## ordered Mg0.2Zn0.8Se [I-4]
BEEF-vdW results
remark: doubtful: it includes the strain energy of another functional's geometry
ΔE_f: -0.82 eV atom⁻¹

## (001)-oriented TiHfGe surface [I4/mmm], 7.4 Å thick layer
PBEsol+DMFT results
largest paramagnetic-state d-shell local moment at long times: 0.274 μ_B
largest instantaneous d-electron local moment: 1.640 μ_B
quasiparticle mass renormalization: 1.150

## (010)-oriented LiPoO2Br surface [P21/m], 4.1 Å thick layer
r²SCAN results
average nearest-neighbor distance: 2.050 Å
extent of the slab's atomic coordinates along the surface normal: 2.460 Å
minimum interatomic distance: 1.867 Å

## VNbS5 [P21/m], 2D sheet, thickness 1 layer
rVV10 results
cleavage energy E_cl: 0.49 J m-2

## (001)-oriented PbTe2 surface [Pa-3], 15.3 Å thick layer
LDA results
calculated direct band gap: 0.544 eV

## CuNiSrSi [P-6m2], Au substituting for Cu (Au_Cu), substituted fraction x = 1/8
HSEsol results
average DOS within approximately ±0.4 eV of the Fermi level: 0.389 states/eV per atom

## (110)-oriented SnTa2 surface [I4/mmm], 10.0 Å thick layer
HSE results
workfunction: 4.44 eV

## InPt3 [C2/m], neutral vacancy on the Pt sublattice (V_Pt) (site 1 of 3), 32-atom host supercell
BLYP results
average DOS within approximately ±0.4 eV of the Fermi level: 0.545 states/eV per atom

## HBiSe2O6 [Cmc21], 2D sheet, 2 ML
HSE06+D3(BJ) results
remark: doubtful
ionization potential (IP): 6.68 eV

## AlCu4Sr2Ge3 [C222]
SOGGA results
average DOS within approximately ±0.4 eV of the Fermi level: 0.422 states/eV per atom

## CaRhP [I41md]
GGA-PBEsol results
C33: 209.9 GPa
C44: 36.67 GPa
isotropic Poisson ratio (VRH): 0.340
longitudinal sound velocity v_l (polycrystalline): 5.623 km s⁻¹
speed of sound (shear waves, polycrystal): 2.769 km s⁻¹
Debye temperature Θ_D from the average sound velocity: 348.9 K

## AuYSi [P63mc], neutral vacancy on the Au sublattice (V_Au), 24-atom cell, μ_i = μ_i(pure element)
MS0 results
E_form: 2.26 eV

## AlNi7 [Fm-3m], neutral interstitial B atom (B_i), 32-atom host supercell
PBEsol+DMFT results
largest paramagnetic-state d-shell local moment at long times: 0.237 μ_B
largest instantaneous d-electron local moment: 1.055 μ_B

## Fe3CoP4 [Pm], Mn substituting for Co, 1 in 4
r²SCAN results
average DOS within approximately ±0.4 eV of the Fermi level: 0.337 states/eV per atom
M_tot per cell: 6.888 μ_B
largest local spin magnetic moment μ_spin: 0.940 μ_B

## BaB6 [Pm-3m], neutral vacancy on the B sublattice (V_B), in the boron-rich limit, using a cell of 28 atoms
PET-OMat-S (machine-learned potential) results
E_form: 4.39 eV

## BiNiTe [P3m1], P substituting for Bi (P_Bi), substituted fraction x = 1/9
PET-MAD-S 1.6 (machine-learned potential) results
substitutional energy: 0.29 eV

## In2RhIr [Fm-3m], Au substituting for Ir (Au_Ir), substituted fraction x = 1/8
r²SCAN results
unit-cell edge length a: 6.451 Å
average distance from the dopant site to its 8 nearest neighbors: 2.842 Å
relative change in volume per atom: 0.993 %

## PdTaTe5 [Cmcm], 2D sheet, 2 ML
LDA results
workfunction: 5.03 eV

## FrSeO2F [P21/m]
HSE results
average volume per atom: 25.8 Å^3/atom

## MnFe5Pd3Ni3 [Cm], neutral Mn-on-Ni antisite (site 2 of 3), 36-atom cell, from the pure elements
GGA-PBEsol results
remark: doubtful: the run may have ended in a false, metastable or unconverged electronic or spin state
E_form: 1.10 eV

## Mg3YNi8 [R3m], Ca substituting for Mg (next to 4 Mg and 12 Ni), 1 in 12
GGA-PBEsol results
average DOS within approximately ±0.4 eV of the Fermi level: 0.917 states/eV per atom

## (10-11)-oriented Zn2Cu2PdTi2 surface [R-3m], 10.8 Å thick layer
r²SCAN results
calculated electronic band gap: 0.00 eV

## La2Ni2Pd4B [I4/mmm]
GGA-PBEsol results
ΔE_f: -0.55 eV atom⁻¹

## SnCu2MgTe4 [P-42m], Sb substituting for Te (Sb_Te), substituted fraction x = 1/16
GGA-PBEsol results
substitutional energy: 1.02 eV

## AlZr2Si2 [C2/c]
r²SCAN results
unit-cell edge length a: 9.285 Å
b-axis lattice constant: 5.233 Å
unit-cell edge length c: 7.250 Å
density: 5.189 g/cm3
average nearest-neighbor distance: 2.584 Å
β angle of the conventional unit cell: 105.2 degrees

## (010)-oriented Al2Fe2La2C surface [C2/m], 10.5 Å thick layer
LDA results
workfunction: 3.77 eV

## AgAl [P4/nmm], (100) surface, 8.6 Å film
GGA-PBEsol results
E_surf: 1.17 J m-2

## La3LuCo2Sn5 [Cm]
HSEsol results
calculated electronic band gap: 0.00 eV

## Rh2Cr, (001)-oriented slab, thickness ~11 Å, Mo replacing the outermost Cr atoms
HSE results
workfunction: 5.04 eV

## (10-11)-oriented In8AuPd6 surface [R-3], 12.5 Å thick layer
r²SCAN results
average DOS within approximately ±0.2 eV of the Fermi level: 0.451 states/eV per atom

## TiZrHfTe6 [P3m1]
r2SCAN+D3(BJ) results
unit-cell edge length a: 3.913 Å
unit-cell edge length c: 19.96 Å

## AuIr2Te4 [Fd-3m], neutral vacancy on the Ir sublattice (V_Ir), 56-atom cell, μ_i = μ_i(pure element)
HSE results
remark: doubtful: it includes the strain energy of another functional's geometry
E_form: 3.01 eV